| Compound | System | Functional | Remark | Initial-state ΔBE(O 1s) vs. the O mean in the defect-free film [eV] | O 1s BE shift (initial state only, same atom, defective minus pristine) [eV] |
|---|---|---|---|---|---|
| amorphous phase of In-Ga-Zn-O with 1:1:4 cation stoichiometry | O atom (bonded to 1 In and 3 Zn; 3.79 Å from the defect) at an O vacancy with one H 2.9 Å away (charge -1; as H on metal; the missing O was bonded to 4 Zn; the metals nearest to the vacant site are Zn at 1.1 Å, Zn at 1.6 Å, Zn at 2.2 Å, Zn at 3.2 Å and Zn at 3.3 Å) | r2SCAN meta-GGA | not checked against measurements; a learned potential made the glass; metals trap two of the electrons, and in HSE06 such forms are almost never as stable as charge +1; includes a lasting rearrangement of the glass; without the cell's charged background, about 0.2 eV higher per unit of positive charge; with the core hole its sign may differ | 0.15 | -0.09 |